[r2SCAN] Pb4C3Ge (space group #156): N(E) within ~0.2 eV of EF = 0.253 states/eV per atom
[PBE] HfTi3CN3 (space group #160), -1% biaxial strain in the (0001) plane: N(E) within ~0.2 eV of EF = 0.356 states/eV per atom, E(ε) − E(0) = 3.661 meV atom⁻¹, mean in-plane stress σ∥ (positive = tensile) = -5.576 GPa
[PBE] TaCu intermetallic (space group #123): N(E) within ~0.2 eV of EF = 0.866 states/eV per atom, ⟨vF⟩ = 5.015 10⁵ m/s
[PW91] MoGeSi (space group #8): N(E) within ~0.2 eV of EF = 0.115 states/eV per atom
[PBEsol] hafnium molybdenum telluride (HfMoTe4), 2D sheet, on the lattice of TiMoTe4 (remark: doubtful): N(E) within ~0.2 eV of EF = 0.467 states/eV per atom
[LDA] AgAl3 intermetallic (space group #187): N(E) within ~0.2 eV of EF = 0.309 states/eV per atom, ⟨vF⟩ = 10.75 10⁵ m/s
[TPSS] FeCo (space group R-3m): N(E) within ~0.2 eV of EF = 0.962 states/eV per atom, ⟨vF⟩ = 3.115 10⁵ m/s, spin polarisation near the Fermi level = -51.07 %, maximum atom-resolved spin moment = 2.446 μB; vs expt.: FeCo (Pm-3m): ordered moment = 2.9 μB (for Fe)
[LDA] ordered HfS0.5SeTe0.5 (space group #156), +2.4% biaxial strain in the (0001) plane: N(E) within ~0.2 eV of EF = 0.152 states/eV per atom
[PBEsol] molybdenum zirconium nitride (MoZr4N5) (space group #71): N(E) within ~0.2 eV of EF = 0.435 states/eV per atom
[r2SCAN] TaRuCo2 intermetallic (space group #123), +5.4% shear strain between [110] and [001]: N(E) within ~0.2 eV of EF = 0.908 states/eV per atom, ⟨vF⟩ = 3.420 10⁵ m/s, E(ε) − E(0) = 21.50 meV atom⁻¹, τ = 10.01 GPa
[LDA] CuGeO2 (space group #129): N(E) within ~0.2 eV of EF = 0.321 states/eV per atom
[PBE] Ga2NP (space group P3m1), +2% biaxial strain in the (0001) plane: N(E) within ~0.2 eV of EF = 0.078 states/eV per atom, E(ε) − E(0) = 8.249 meV atom⁻¹, mean in-plane stress σ∥ (positive = tensile) = 3.940 GPa
[LDA] vanadium silicide (V3Si) (space group #194): N(E) within ~0.2 eV of EF = 1.536 states/eV per atom, maximum atom-resolved spin moment = 0.000 μB, spin polarisation near the Fermi level = -4.01 %
[PBEsol] Ni2CoAl (space group P3m1), at 2.5 GPa: N(E) within ~0.2 eV of EF = 1.106 states/eV per atom, ⟨vF⟩ = 2.217 10⁵ m/s, spin polarisation near the Fermi level = -46.36 %, maximum atom-resolved spin moment = 1.346 μB
[LDA] TiMoRu2 intermetallic (space group #123): N(E) within ~0.2 eV of EF = 0.753 states/eV per atom, ⟨vF⟩ = 4.373 10⁵ m/s
[PBE] ordered Ge0.5Si2Sn0.5C2 (space group #160), +0.8% biaxial strain in the (0001) plane: N(E) within ~0.2 eV of EF = 0.120 states/eV per atom, mean in-plane stress σ∥ (positive = tensile) = 2.608 GPa
[optB88-vdW] In2NAs (space group #160), -1.5% biaxial strain in the (11-20) plane: N(E) within ~0.2 eV of EF = 0.189 states/eV per atom
[PBEsol] Pt2CuIn intermetallic (space group #123): N(E) within ~0.2 eV of EF = 0.270 states/eV per atom, ⟨vF⟩ = 5.685 10⁵ m/s
[PBEsol+SOC] Mg4P2Se (space group #123): N(E) within ~0.2 eV of EF = 0.431 states/eV per atom
[SCAN] nickel cobalt silicide (NiCoSi4) (space group #166), at 1.5 GPa: N(E) within ~0.2 eV of EF = 0.166 states/eV per atom
[PBEsol] La2ZnGe3Si3 (space group Amm2): N(E) within ~0.2 eV of EF = 0.292 states/eV per atom
[PBE] CuAl7 intermetallic (space group #12), at 6 GPa: N(E) within ~0.2 eV of EF = 0.360 states/eV per atom
[PBEsol] hexagonal Ni2In (space group P63/mmc) (remark: doubtful): N(E) within ~0.2 eV of EF = 0.676 states/eV per atom
[PBEsol] rutile PtO2: N(E) within ~0.2 eV of EF = 0.490 states/eV per atom